First-principles data

Task: estimate the r2SCAN+rVV10 result for LiAl(IO3)4 [P-1].
Answer: in-plane electron effective mass 1.4 m0, electron DOS effective mass 2.0 m0, CB effective density of states at 300 K 7.1e+19 cm⁻³, ΔE to next CB 0.24 eV, effective hole mass 4.4 m0 and in-plane hole effective mass m*_h,∥ 4.3 m0

Q: What does r2SCAN+rVV10 give for C9H6DyN3O7 [P-1]?
A: The in-plane electron effective mass is 4.2 m0, the electron DOS effective mass is 5.4 m0, the CB effective density of states at 300 K is 3.1e+20 cm⁻³, the ΔE to next CB is 0.18 eV, the effective hole mass is 9.6 m0 and the in-plane hole effective mass m*_h,∥ is 16 m0.

Q: What does r2SCAN+rVV10 give for MoO2(TeO3) [P21/c]?
A: The in-plane electron effective mass is 2.2 m0, the electron DOS effective mass is 6.3 m0, the CB effective density of states at 300 K is 3.9e+20 cm⁻³, the ΔE to next CB is 0.00 eV, the effective hole mass is 2.1 m0 and the in-plane hole effective mass m*_h,∥ is 2.5 m0.

Task: estimate the r2SCAN+rVV10 result for BiCuO2 [P21/m].
Answer: in-plane electron effective mass 0.55 m0, electron DOS effective mass 0.44 m0, CB effective density of states at 300 K 7.4e+18 cm⁻³, ΔE to next CB 1.49 eV, effective hole mass 1.7 m0 and in-plane hole effective mass m*_h,∥ 1.3 m0